{"formula": "C6H6AlIO2", "sg": "P-1, no. 2", "xc": "rVV10", "volume [Å³ per atom]": 12.2}